First-principles data

r²SCAN+rVV10 run on YRhTe [P6₃mc, No. 186] finished: theoretical energy gap = 0.00 eV
HSE run on KCuF4 [I4/mcm] finished: theoretical minimum direct band gap = 4.24 eV, ρ_calc = 3.06 g/cm³